## atomic F adsorbed on Ru(0001) precovered with 7.9 SiF per nm², 1.02 nm² cell
rev-vdW-DF2 results
remark: the layer has a lower arrangement that the search missed; the search may have missed a lower arrangement of the layer
minimum adsorbate–surface F–Ru distance: 2.02 Å